DFT results

We ran rev-vdW-DF2 on the band of the bend of OH bonded to Si (the higher in wavenumber of 2 such; one mode per cell) at the reacting site after the step O-H* + Hf(OiPr)4 → O-Hf(OiPr)3* + iPrOH on α-cristobalite SiO$_2$(101) with a single-silanol density of 4.9 nm⁻² (slab model with a cell area of 1.6 nm²) (remark: not checked against measurements; the product may have lower forms) and found that its infrared intensity I$_⊥$ (per cell, field perpendicular to the surface plane) is 8.0 km/mol.